Calculated properties

At the RPBE level, the (31-2) surface of Hf3Zr2N4 (C2/m) shows an energy of hydrogen adsorption with the revised Perdew–Burke–Ernzerhof (RPBE) functional of -0.438 eV.